First-principles data

## unsupported (100) nanosheet comprising 6 cationic layers of orthorhombic Pca21-HfO2, polar axis along c, 1 × 2 lateral supercell, bare slab, 1 Zr_Hf substitutionals per 51 Å² cell, dopants in the second cation layer
LDA on r²SCAN+rVV10 geometries results
remark: the same calculation in r2SCAN+rVV10 missed its lab check
segregation energy from the film's middle (negative if favorable): -0.022 eV per Zr